| crystal | symmetry | system | method | remark | result |
|---|---|---|---|---|---|
| HfTi2O | Cmmm | (100) surface, 11.4 Å film | r²SCAN | - | average DOS within approximately ±0.2 eV of the Fermi level 0.764 states/eV per atom |
| Heusler InNi2Mg(1 1 0) surface | - | d_slab = 8.6 Å | r²SCAN | - | average DOS within approximately ±0.2 eV of the Fermi level 0.483 states/eV per atom |
| ZnTi2N | - | (10-10)-oriented film, ~13 Å thick, outermost Ti replaced by Hf | r²SCAN | - | average DOS within approximately ±0.2 eV of the Fermi level 0.536 states/eV per atom |
| Au2SnSb2 | R-3m | (0001) surface, 8.0 Å film | HSE06 | - | average DOS within approximately ±0.2 eV of the Fermi level 0.731 states/eV per atom |
| orthorhombic CoYb3(1 0 0) surface | Pnma, orthorhombic | d_slab = 3.6 Å | PBEsol | - | average DOS within approximately ±0.2 eV of the Fermi level 9.975 states/eV per atom; spin polarization ratio near the Fermi energy -49.44 %; highest spin moment of any atom 0.473 μ_B |
| tetragonal Mg3Ge2(1 0 0) surface | P4_32_12, tetragonal | d_slab = 10.6 Å | PBEsol | - | average DOS within approximately ±0.2 eV of the Fermi level 0.312 states/eV per atom |
| hexagonal PdPt3(0001) surface | P6_3/mmc, hexagonal | d_slab = 9.3 Å | PBEsol | doubtful | average DOS within approximately ±0.2 eV of the Fermi level 1.841 states/eV per atom |
| trigonal CrMo2VN4 | P3m1, trigonal | - | r²SCAN+rVV10 | - | average DOS within approximately ±0.2 eV of the Fermi level 0.396 states/eV per atom |
| tetragonal Cu2CoSc3(1 0 1) surface | P4/mmm, tetragonal | d_slab = 9.0 Å | r²SCAN+rVV10 | - | average DOS within approximately ±0.2 eV of the Fermi level 0.783 states/eV per atom; spin polarization ratio near the Fermi energy -0.71 %; highest spin moment of any atom 1.173 μ_B |
| hexagonal InZnCa | P-62m, hexagonal | - | vdW-DF2 | - | average DOS within approximately ±0.2 eV of the Fermi level 0.634 states/eV per atom |
| monoclinic Bi2In3Ba2 | C2/m, monoclinic | - | PBEsol | - | average DOS within approximately ±0.2 eV of the Fermi level 0.461 states/eV per atom; polycrystalline shear modulus in the Voigt-Reuss-Hill approximation 11.66 GPa; Hill-averaged Young's modulus 31.48 GPa; Poisson's ratio (Voigt–Reuss–Hill average) 0.349; aggregate compressional wave velocity VP 2.592 km/s; transverse elastic wave velocity in the polycrystal 1.247 km/s |
| tetragonal Ir4Fe3Cr(1 0 0) surface | I4/mmm, tetragonal | d_slab = 3.7 Å | r²SCAN+SOC | doubtful | average DOS within approximately ±0.2 eV of the Fermi level 1.089 states/eV per atom; highest spin moment of any atom 3.188 μ_B; max. abs. orbital moment on a single atom 0.092 μ_B |
| V3C | - | (100)-oriented film, ~8 Å thick, outermost V replaced by W | PBEsol | - | average DOS within approximately ±0.2 eV of the Fermi level 0.670 states/eV per atom |
| orthorhombic IrNb(1 0 0) surface | Pmma, orthorhombic | d_slab = 6.8 Å | r²SCAN | - | average DOS within approximately ±0.2 eV of the Fermi level 1.117 states/eV per atom |
| orthorhombic Ga3NAsSb(0 1 0) surface | Imm2, orthorhombic | d_slab = 5.9 Å | r²SCAN | doubtful: the k-mesh, or the interpolation on it, may be too coarse | average DOS within approximately ±0.2 eV of the Fermi level 0.164 states/eV per atom |
| monoclinic GaCuPt4(1 0 0) surface | C2/m, monoclinic | d_slab = 16.5 Å | vdW-DF2 | - | average DOS within approximately ±0.2 eV of the Fermi level 0.604 states/eV per atom |
| orthorhombic Ni2Ti4P3(0 1 0) surface | Amm2, orthorhombic | d_slab = 5.4 Å | r²SCAN+rVV10 | - | average DOS within approximately ±0.2 eV of the Fermi level 1.173 states/eV per atom |
| orthorhombic AlNiCa(0 1 0) surface | Pbcm, orthorhombic | d_slab = 11.2 Å | r²SCAN | - | average DOS within approximately ±0.2 eV of the Fermi level 0.526 states/eV per atom |
| Al3PdIr2Zr3 | - | (10-10)-oriented film, slab thickness of about 12 Å, indexed in the ordered cell, Zr atoms nearest the surface replaced with Hf | r²SCAN | - | average DOS within approximately ±0.2 eV of the Fermi level 0.588 states/eV per atom |
| Sn2NiAuBa | - | (100)-oriented film, ~9 Å thick, indexed on the ordered crystal's axes | HSE06 | - | average DOS within approximately ±0.2 eV of the Fermi level 0.564 states/eV per atom |
| cubic IrSr2(1 1 0) surface | Fm-3m, cubic | d_slab = 10.1 Å | v2-sregTM | - | average DOS within approximately ±0.2 eV of the Fermi level 1.001 states/eV per atom |
| Pt4Ag | C2/m | (001) surface, 12.0 Å film | r²SCAN | - | average DOS within approximately ±0.2 eV of the Fermi level 1.371 states/eV per atom |
| tetragonal Ga2PtIrBa | P4/nmm, tetragonal | - | LDA | - | average DOS within approximately ±0.2 eV of the Fermi level 0.452 states/eV per atom |
| AgCuAl3 | I4mm | (110) surface, 11.9 Å film | LDA | doubtful | average DOS within approximately ±0.2 eV of the Fermi level 0.500 states/eV per atom |